DFT results

a film of rhombohedral GaF₃(011̄2) on perovskite YScO₃(110) was studied in r2SCAN+rVV10 with HSE06 band edges, where its VBO (GaF₃ relative to YScO₃) equals -3.16 eV and its CBO (GaF₃ relative to YScO₃) equals -1.70 eV.